Within HISS, Os substituting for Ti in rutile titanium dioxide [P42/mnm] (net spin 0 μB at charge +4 and 1 μB at charge +3) (remark: an unsure charge correction; depends on the cell's size; the host also self-traps holes; such values missed their lab check) is found to have a Franck-Condon photoionization energy for hole release from charge +4 of 1.70 eV.
Ge substituting for Al neighboring a N monovacancy in w-aluminum nitride (net spin 1 μB at charge -1 and 0 μB at charge -2, in a metastable form at charge -2) was studied in HSE06 (remark: one charge is never the lowest (negative U); such energies were too low in their lab check), where its optical ionization energy (vertical) for electron detrapping from charge -2 equals 1.36 eV and its vertical emission energy for radiative capture of a hole by the defect in charge state -2 equals 4.23 eV.
Within HSE06, an interstitial Cu atom in α-alumina (net spin 1 μB at charge 0 and 0 μB at charge -1, in a metastable form at charge -1) (remark: one charge is never the lowest (negative U); such energies were too low in their lab check) is found to have an optical ionization energy (vertical) for electron detrapping from charge -1 of 2.40 eV and a vertical emission energy for radiative capture of a hole by the defect in charge state -1 of 5.72 eV.
Within r2SCAN, Fe substituting for Hf in HZO (HfZrO4) [Pc] (net spin 5 μB at charge +1 and 6 μB at charge 0) (remark: the same atoms are lower as another defect; the spin is unsure; a lower electronic state was found; the host also self-traps holes; such energies were too low in their lab check) is found to have a Franck-Condon photoionization energy for hole release from charge +1 of 1.66 eV.
Within HSE06, Ga on In's site next to a vacancy of In in bixbyite In2O3 [Ia-3] (on the In site with 6 O neighbours at a mean 2.19 Å and the In site with 6 O neighbours at a mean 2.19 Å, net spin 3 μB at charge +2 and 2 μB at charge +1) (remark: the same atoms are lower as another defect; the host also self-traps holes; such energies were too low in their lab check) is found to have a Franck-Condon photoionization energy for hole release from charge +2 of 1.64 eV.
Within HISS, Se substituting for O in monoclinic gallium oxide (on the O site with 3 Ga neighbours at a mean 1.91 Å, net spin 0 μB at charge +2 and 1 μB at charge +1) (remark: a lower electronic state was found; one charge is never the lowest (negative U); the host also self-traps holes; such values missed their lab check) is found to have a Franck-Condon photoionization energy for hole release from charge +2 of 5.10 eV.
Within DD-r²SCAN, Ir substituting for Zr in baddeleyite (zirconia) (net spin 4 μB at charge +3 and 3 μB at charge +2) (remark: the spin is unsure; the host also self-traps holes; such values missed their lab check) is found to have a Franck-Condon photoionization energy for hole release from charge +3 of 1.95 eV.
Within DD-r²SCAN, a C monovacancy in zinc-blende silicon carbide (net spin 1 μB at charge +1 and 0 μB at charge 0) (remark: a lower electronic state was found; such values missed their lab check) is found to have an optical ionization energy (vertical) for electron detrapping from charge 0 of 1.29 eV and a vertical emission energy for radiative capture of a hole by the defect in charge state 0 of 1.31 eV.
Within r2SCAN, W substituting for In neighboring an O self-interstitial in IGZO (InGaZnO4) [P2/m] (with its cations ordered, on the In site with 6 O neighbours at a mean 2.19 Å, net spin 0 μB at charge +1 and 1 μB at charge 0, in a metastable form at charge +1) (remark: one charge would lose its carrier to a band; such energies were too low in their lab check) is found to have an optical ionization energy (vertical) for electron detrapping from charge 0 of 0.74 eV and a vertical emission energy for radiative capture of a hole by the defect in charge state 0 of 1.05 eV.
Ca substituting for Hf neighboring an interstitial F atom in baddeleyite-type hafnium oxide (net spin 0 μB at charge -1 and 1 μB at charge -2) was studied in DD-r²SCAN (remark: the same atoms are lower as another defect; a lower electronic state was found; it has rearranged away from the named sites; one charge is never the lowest (negative U); such values missed their lab check), where its optical ionization energy (vertical) for electron detrapping from charge -2 equals 6.53 eV.
Within r2SCAN, Mg substituting for Ge in quartz-type germanium dioxide (net spin 0 μB at charge 0 and 1 μB at charge -1, in a metastable form at charge -1) (remark: it has rearranged away from the named sites; such energies were too low in their lab check) is found to have an optical ionization energy (vertical) for electron detrapping from charge -1 of 2.19 eV and a vertical emission energy for radiative capture of a hole by the defect in charge state -1 of 2.02 eV.
Within HISS, an O monovacancy in wurtzite beryllium oxide [P63mc] (net spin 1 μB at charge -3 and 0 μB at charge -4, in a metastable form at charge -3) (remark: one charge is never the lowest (negative U); the same atoms are lower as another defect; an unsure charge correction; such values missed their lab check) is found to have an optical ionization energy (vertical) for electron detrapping from charge -4 of 3.36 eV and a vertical emission energy for radiative capture of a hole by the defect in charge state -4 of 7.49 eV.
Ge substituting for Si neighboring an O monovacancy in alpha-quartz silica [P3221] (net spin 0 μB at charge 0 and 1 μB at charge -1) was studied in HSE06 (remark: the same atoms are lower as another defect; such energies were too low in their lab check), where its optical ionization energy (vertical) for electron detrapping from charge -1 equals 2.88 eV and its vertical emission energy for radiative capture of a hole by the defect in charge state -1 equals 4.94 eV.
Within HISS, Hf substituting for Y in cubic yttrium oxide (on the Y site with 6 O neighbours at a mean 2.28 Å, net spin 1 μB at charge 0 and 0 μB at charge -1, in a metastable form at charge -1) (remark: a lower electronic state was found; such values missed their lab check) is found to have an optical ionization energy (vertical) for electron detrapping from charge -1 of 1.03 eV.
Vanadium substituting for Ti in tetragonal strontium titanate (net spin 1 μB at charge 0 and 2 μB at charge -1) was studied in r2SCAN (remark: depends on the cell's size; may include a distortion of the host itself; such energies were too low in their lab check), where its optical ionization energy (vertical) for electron detrapping from charge -1 equals 0.99 eV and its vertical emission energy for radiative capture of a hole by the defect in charge state -1 equals 1.31 eV.
Within DD-r²SCAN, Cl substituting for Te in zinc telluride (ZnTe) [F-43m] (net spin 1 μB at charge 0 and 0 μB at charge -1) (remark: one charge is never the lowest (negative U); such values missed their lab check) is found to have an optical ionization energy (vertical) for electron detrapping from charge -1 of 1.75 eV and a vertical emission energy for radiative capture of a hole by the defect in charge state -1 of 0.74 eV.